Ca2Ir3Ge5 [Ibam]
functional: DFT-r2SCAN
NN Ir–Ge separation: 2.39 angstrom
NN Ca–Ge separation: 3.02 angstrom

CsCdRuBr6 [C2]
functional: r²SCAN+rVV10
NN Ru–Br separation: 2.51 angstrom
NN Cd–Br separation: 2.74 angstrom
NN Cs–Br separation: 3.52 angstrom

U2NiKS4 [No. 63]
functional: DFT-r2SCAN
NN Ni–S separation: 2.26 angstrom
NN U–S separation: 2.67 angstrom
NN K–S separation: 3.14 angstrom

Ga3InBa2Ge4 [No. 115]
functional: DFT-r2SCAN
NN Ga–Ge separation: 2.59 angstrom
NN In–Ge separation: 2.78 angstrom
NN Ba–Ge separation: 3.44 angstrom

Mg3Pd2Pt [P-3m1]
functional: DFT-r2SCAN
NN Mg–Pd separation: 2.71 angstrom
NN Mg–Pt separation: 2.71 angstrom

KBaIrH6 [F-43m]
functional: DFT-r2SCAN
NN Ir–H separation: 1.68 angstrom
NN Ba–H separation: 2.85 angstrom
NN K–H separation: 2.85 angstrom

CuFeY2C [No. 123]
functional: DFT-r2SCAN
NN Fe–C separation: 1.85 angstrom
NN Y–C separation: 2.47 angstrom
NN Y–Cu separation: 3.08 angstrom

RuNiSc6 [No. 139]
functional: DFT-r2SCAN
NN Sc–Ni separation: 2.76 angstrom
NN Sc–Ru separation: 2.76 angstrom
nearest-neighbour spacing d(Sc–Sc): 3.07 angstrom

AlZnLa3Se7 [No. 173]
functional: r²SCAN+rVV10
NN Al–Se separation: 2.35 angstrom
NN Zn–Se separation: 2.37 angstrom
NN La–Se separation: 2.98 angstrom

BiLaBa2O6 [No. 225]
functional: DFT-r2SCAN
NN Bi–O separation: 2.09 angstrom
NN La–O separation: 2.33 angstrom
NN Ba–O separation: 3.13 angstrom

Cr2O9P2 [No. 62]
functional: r²SCAN+U
NN P–O separation: 1.50 angstrom
NN Cr–O separation: 1.82 angstrom

Al3IrSc3Si2 [No. 189]
functional: DFT-r2SCAN
NN Al–Si separation: 2.57 angstrom
NN Ir–Al separation: 2.57 angstrom
NN Sc–Ir separation: 2.76 angstrom